Calculated properties

With r2SCAN+rVV10 with HSE06 band edges, we obtain for F-43m YNiBi(110) on C2/c Y2SiO5(20-1), fit 2 a valence offset (film less substrate) of 5.04 eV and a conduction offset (film less substrate) of -1.31 eV. With r2SCAN+rVV10, we obtain for a GaSb (100)/Ge (100) junction a work of separation of 1.30 J/m², a shortest distance across of 2.43 Å and an interface dipole of -0.235 eV. Calculations on P63cm GdInO3(11-20) on F-43m GaAs(110) with r2SCAN+rVV10 with HSE06 band edges (remark: 4f levels left out) yield a valence offset (film less substrate) of -2.54 eV and a conduction offset (film less substrate) of -0.303 eV. With r2SCAN+rVV10 with HSE06 band edges, we obtain for I4/mmm Bi2O2Te(103) on F-43m AlSb(110) a valence offset (film less substrate) of -0.0934 eV and a conduction offset (film less substrate) of -1.45 eV. With r2SCAN+rVV10, we obtain for a ScPtSb (110)/Zr$_{3}$GeO$_{8}$ (101) junction a work of separation of 1.75 J/m², a shortest distance across of 1.93 Å and an interface dipole of 0.676 eV. Calculations on a hexagonal ZnS (10$\bar{1}$0) [4H polytype]/tetragonal BaTiO$_{3}$ (100) heterostructure with r2SCAN+rVV10 with HSE06 band edges yield a valence offset (film less substrate) of -0.533 eV and a conduction offset (film less substrate) of -0.375 eV. Calculations on amorphous Nd0.5Zn0.5O0.91N0.23 on GaN with r2SCAN (remark: a learned potential made the glass) yield an insulator density of 6.18 g/cm³ and an insulator's optical permittivity of 4.65. Calculations on an Au (100)/LaOCl (001) stack with r2SCAN+rVV10 with HSE06 band edges (remark: this method failed a lab check: a barrier's change between two metals on one substrate) yield an electron barrier of 2.14 eV and a hole barrier of 3.46 eV. With r2SCAN+rVV10 with HSE06 band edges, we obtain for a cubic ZrO$_{2}$ (110)/Bi$_{4}$Si$_{3}$O$_{12}$ (110) heterostructure a valence offset (film less substrate) of -0.594 eV and a conduction offset (film less substrate) of -0.434 eV. Calculations on an YH$_{2}$ (111)/cubic ZrO$_{2}$ (111) junction, fit 2 with r2SCAN+rVV10 (remark: this method failed a lab check: work of separation) yield a work of separation of 1.14 J/m². Calculations on a tetragonal GeO$_{2}$ (101)/Ba$_{2}$TiSi$_{2}$O$_{8}$ (100) junction with r2SCAN+rVV10 yield a work of separation of 1.15 J/m², a shortest distance across of 1.85 Å and an interface dipole of 2.45 eV. Calculations on Fd-3m TiW(110) [bcc (110)] on Pm-3m SrTiO3(110) with r2SCAN+rVV10 yield a shortest distance across of 1.95 Å and an interface dipole of 0.700 eV.